Calculated properties

## WMoO₆ (space group Cmm2, no. 35)
WC results
remark: doubtful: it includes the strain energy of another functional's geometry
E_form: -2.09 eV per atom

## HfTi₃O₈ (space group P3m1, no. 156)
GFN1-xTB (tight binding) results
volume per atom: 22.9 Å^3/atom

## HfPtS₂Te₂ (space group Pm, no. 6), +2% biaxial strain in the (001) plane
rev-vdW-DF2 results
volume per atom: 24.5 Å^3/atom

## AlInO₃ (space group R3c, no. 161)
MACE-MPA-0 (machine-learned potential) results
compression modulus: 167 GPa